[DFT-LDA] ZrSi2O6 (P-31m): elastic constant C13 = 172.3 GPa, elastic constant C33 = 397.0 GPa, elastic constant C44 = 165.8 GPa, Poisson's ratio (Hill average) = 0.268, longitudinal speed of sound in a polycrystal = 9.843 km/s, transverse speed of sound in a polycrystal = 5.541 km/s
[r2SCAN meta-GGA] GeO2 (C2/c): static permittivity = 6.2 [experiment: GeO2 (phase not stated): static permittivity = 7.44 (in the basal plane, 298 K, infrared)]
[vdW-DF3-opt1] SrMgGa3 (I-4m2): volume = 21.6 Å³ per atom
[r2SCAN meta-GGA] tetragonal PtS, sheared by +1.5% between the [110] and [001] axes: mean distance to the nearest neighbour = 2.320 Å, shortest distance from Pt to its first shell of neighbours = 2.320 Å, longest distance from Pt to its first shell of neighbours = 2.323 Å
[r2SCAN meta-GGA] ordered Mg0.2Cd0.8Se (R3m), +2.4% equibiaxial strain in (0001): energy relative to the unstrained cell = 8.619 meV/atom, mean in-plane stress, positive in tension = 1.996 GPa
[HSE06 hybrid DFT] Rb2PdF6 (P-3m1), pressure: 5 GPa: theoretical band gap = 4.33 eV
[revPBE0] LiZrRhGe (F-43m): volume = 15.1 Å³ per atom
[r2SCAN meta-GGA] Mg2TiGeO6 (C2/m): hole mass (harmonic mean over directions) = 1.013 m_e
[r2SCAN meta-GGA] K3RbZnAs2 (R3m): energy of formation = -0.58 eV per atom
[MACE-MPA-0 (machine-learned potential)] Ga6N2PAs3 (P3m1): energy of formation = -0.18 eV per atom
[r2SCAN meta-GGA] CaBiS2Br (C2/m), +3% biaxial strain in the (010) plane (remark: without LO-TO splitting): top optical phonon = 301 cm⁻¹
[r2SCAN meta-GGA] ZrGa2 (Cmcm) (remark: without LO-TO splitting): top optical phonon = 251 cm⁻¹
[r2SCAN meta-GGA] Ti3InB4 (Pmmm), on the lattice of Sc3InB4: resistivity at 300 K = 38.1 μΩ cm
[BEEF-vdW] Na3Ag2AuCl6 (C2/m): energy of formation = -1.23 eV per atom
[HSE03] HfPdCuIn (F-43m), +3% equibiaxial strain in (110): volume = 17.6 Å³ per atom
[WC] BaTlS6I (P-6m2) (remark: doubtful: it includes the strain energy of another functional's geometry): energy of formation = -0.52 eV per atom
[PET-OMAD-S (machine-learned potential)] ordered In0.5Ga0.5As0.75Sb0.25 (R3m): energy of formation = -0.19 eV per atom
[PET-OMat-S (machine-learned potential)] ordered KNaS0.5Se0.5 (P4mm): shear modulus (Hill average) = 12.44 GPa, Young's modulus (Hill average) = 31.25 GPa, elastic constant C11 = 41.39 GPa, elastic constant C12 = 5.40 GPa, elastic constant C13 = 15.46 GPa, elastic constant C33 = 37.31 GPa
[DFT-LDA] RhRuAl2 (Fm-3m), keeping the RhCoAl2 lattice: lowest optical phonon at the zone centre (negative if imaginary) = 252.0 cm⁻¹
[GGA-PBEsol] LiScTe2 (R-3m): shear modulus (Hill average) = 24.94 GPa, Young's modulus (Hill average) = 61.73 GPa, elastic constant C11 = 82.72 GPa, elastic constant C12 = 21.93 GPa, elastic constant C13 = 21.98 GPa
[r²SCAN+D3(BJ)] ordered In0.5Al0.5As0.5P0.5 (P222_1) (remark: doubtful: it includes the strain energy of another functional's geometry): energy of formation = -0.50 eV per atom
[SevenNet-0 (machine-learned potential)] In3AsS2 (Immm), keeping the Sc3AsS2 lattice (remark: without LO-TO splitting): top optical phonon = 219 cm⁻¹
[optB88-vdW] Sc3HfCu2 (P4/mmm): density of states within about 0.2 eV of the Fermi level = 0.972 states/eV per atom
[HSE06 hybrid DFT] gamma-CsPbI3, uniaxial [100] strain of -0.8% (remark: without LO-TO splitting): top optical phonon = 115 cm⁻¹
[HSE06 hybrid DFT] ZrCu2Ni2Ga (Imm2), +1% equibiaxial strain in (001): theoretical band gap = 0.00 eV
[GGA-PBEsol] CdSrBiAsO6 (R3): elastic constant C33 = 201.4 GPa, elastic constant C44 = 50.35 GPa, Poisson's ratio (Hill average) = 0.317, longitudinal speed of sound in a polycrystal = 5.402 km/s, transverse speed of sound in a polycrystal = 2.797 km/s, elastic Debye temperature = 395.4 K
[optB88-vdW] AgCu2Ga (P-6m2) (remark: doubtful: it includes the strain energy of another functional's geometry): energy of formation = 0.09 eV per atom
[DFT-LDA] CrB (Cmcm): density of states within about 0.2 eV of the Fermi level = 0.644 states/eV per atom, mean Fermi velocity = 3.518 10⁵ m/s
[PET-OMat-S (machine-learned potential)] Mg2BeHgS4 (R3m) (remark: without LO-TO splitting): top optical phonon = 610 cm⁻¹
[rVV10] Sn3TeS2Se3 (P3m1) (remark: without LO-TO splitting): top optical phonon = 288 cm⁻¹
[PET-OMat-S (machine-learned potential)] SiO2 (Ibam), -1.2% biaxial strain in the (010) plane: energy relative to the unstrained cell = 0.966 meV/atom, mean in-plane stress, positive in tension = -0.951 GPa
[GGA-PBEsol] CuZnBi (F-43m): bulk modulus = 78 GPa